Calculated properties

PtCuSn2 (space group P-3m1) was studied in PET-OMat-S (machine-learned potential), where its B<sub>0</sub> equals 98 GPa.

InGa3Al2P6 (space group Cm) was studied in PET-MAD-S 1.6 (machine-learned potential), where its B<sub>0</sub> equals 77 GPa.

Within r²SCAN, Y<sub>2</sub>PN (space group P4/mmm, #123) is found to have a B<sub>0</sub> of 112 GPa.

InMo (space group Pm-3m, #221) was studied in vdW-DF-cx, where its B<sub>0</sub> equals 162 GPa.

SiGe (space group Imm2) was studied in PBE, where its B<sub>0</sub> equals 68 GPa.

Within PBEsol, CuAl<sub>3</sub> (space group P4/mmm, #123) is found to have a B<sub>0</sub> of 98 GPa.

Within MACE-MPA-0 (machine-learned potential), Ti<sub>2</sub>Ru<sub>2</sub>AsP (space group P-6, #174) is found to have a B<sub>0</sub> of 205 GPa.

Within PET-OMat-S (machine-learned potential), Cd<sub>4</sub>HgTe<sub>5</sub> (space group R3m, #160) is found to have a B<sub>0</sub> of 34 GPa.

Within SevenNet-0 (machine-learned potential), PbBi (space group P4/mmm, #123) is found to have a B<sub>0</sub> of 45 GPa.

Within PBE, perovskite-type ScRh<sub>3</sub>B is found to have a B<sub>0</sub> of 198 GPa.

Within PET-OMat-S (machine-learned potential), Ti3CN (space group R-3) is found to have a B<sub>0</sub> of 193 GPa.

Zn<sub>2</sub>SSe (space group R3m, #160) was studied in PBE+D3(BJ), where its B<sub>0</sub> equals 69 GPa.

Within MACE-MPA-0 (machine-learned potential), Mn<sub>4</sub>GaAlB<sub>4</sub> (space group Cmmm, #65) is found to have a B<sub>0</sub> of 211 GPa.

Within SevenNet-l3i5 (machine-learned potential), FeRuCo<sub>6</sub>Si<sub>8</sub> (space group R3, #146) is found to have a B<sub>0</sub> of 200 GPa.

In3Li5O4 (space group C2/m) was studied in SevenNet-0 (machine-learned potential), where its B<sub>0</sub> equals 44 GPa.

Pt<sub>4</sub>SiSn<sub>3</sub> (space group Pm, #6) was studied in PET-MAD-S 1.6 (machine-learned potential), where its B<sub>0</sub> equals 129 GPa.

Within PET-OMAD-S (machine-learned potential), gallium antimonide (at the lattice parameters of InSb) is found to have a B<sub>0</sub> of 23 GPa. In the lab, unstrained GaSb (zincblende, F-43m) shows a bulk modulus of 57 GPa.

InAlPSb (space group R3m, #160) (at the lattice parameters of InGaPSb) was studied in PET-OMat-S (machine-learned potential), where its B<sub>0</sub> equals 53 GPa.

Cd<sub>2</sub>PCl (space group P3m1, #156) was studied in PET-OMat-S (machine-learned potential), where its B<sub>0</sub> equals 25 GPa.

AgCu<sub>4</sub>NiSn<sub>2</sub> (space group Pm, #6) was studied in MACE-MPA-0 (machine-learned potential), where its B<sub>0</sub> equals 107 GPa.

Sn<sub>3</sub>Si<sub>5</sub>Ge<sub>8</sub> (space group Cm, #8) (Cm ordering, 50% unlike pairs) was studied in GFN1-xTB (tight binding), where its B<sub>0</sub> equals 73 GPa.

Within PBE, ScInN<sub>2</sub> (space group P3m1, #156) is found to have a B<sub>0</sub> of 129 GPa.

Sc<sub>3</sub>NTe<sub>3</sub> (space group P-62m, #189) was studied in PET-OMat-S (machine-learned potential), where its B<sub>0</sub> equals 46 GPa.

SnSi<sub>5</sub>C<sub>4</sub>Ge<sub>2</sub> (space group P3m1, #156) was studied in PET-OMat-S (machine-learned potential), where its B<sub>0</sub> equals 121 GPa.

CsSr<sub>2</sub>AsCl<sub>2</sub> (space group P-6m2, #187) was studied in MACE-MPA-0 (machine-learned potential), where its B<sub>0</sub> equals 19 GPa.

Within PET-MAD-S 1.6+D3(BJ) (machine-learned potential), Ga<sub>2</sub>AlP<sub>3</sub> (space group P3m1, #156) is found to have a B<sub>0</sub> of 82 GPa.

FePI (space group Pmn21) was studied in SevenNet-0 (machine-learned potential), where its B<sub>0</sub> equals 87 GPa.

Within PET-OMAD-S (machine-learned potential), ZrTiCu<sub>2</sub> (space group Amm2, #38) is found to have a B<sub>0</sub> of 123 GPa.

Within PBEsol, TaNbSb2 (space group Imm2) is found to have a B<sub>0</sub> of 143 GPa.

Within PBE, CuPt-ordered GaAlAs<sub>2</sub> (space group R3m, #160) is found to have a B<sub>0</sub> of 64 GPa.

Within PET-MAD-S 1.6 (machine-learned potential), W<sub>2</sub>GeSi<sub>3</sub> (space group Cm, #8) is found to have a B<sub>0</sub> of 193 GPa.

SrCaSn<sub>2</sub>O<sub>6</sub> (space group Imm2, #44) was studied in rigid-ion Morse (force field), where its B<sub>0</sub> equals 158 GPa.